We ran r2SCAN meta-GGA on La12Co5In (Immm) and found that its shear modulus G is 14 GPa and its tensile modulus is 38.5 GPa. We ran r2SCAN meta-GGA on ScGaB2O6 (R-3) and found that its density ρ is 4.16 g cm⁻³, its signed distance to the hull of all other phases (positive above) is 0 meV/atom and its cohesion energy is 6.44 eV per atom. When Fe5YB2 (Immm) is calculated with r2SCAN meta-GGA, the formation energy per atom is -0.22 eV per atom. We ran spin-polarised G0W0@HSE06 (with r²SCAN+U's spin-orbit coupling added) on CuSr2F6 (Cmce) (start: HSE06) and found that its G0W0(HSE06) quasiparticle gap including SOC is 6.68 eV, its conduction band edge spin splitting (HSE06+G0W0 with SOC) is 1.55 eV and its separation between the CBM and the lowest empty d state in spin-orbit-corrected one-shot GW starting from HSE06 is 0.00 eV. When CuDy2Ge4O12 (P-1) is calculated with r²SCAN+rVV10, the compression modulus is 97 GPa. We ran r2SCAN meta-GGA on Al3Mn4Ti2 (I4/mmm) and found that its formation energy per atom is -0.26 eV per atom. When NiYH3 (Cmcm) is calculated with r2SCAN meta-GGA, the magnetic moment is 0.16 μ_B/atom. When CaMn6GaGe5 (P-6m2) is calculated with r2SCAN meta-GGA, the magnetic moment is 0.00 μ_B/atom.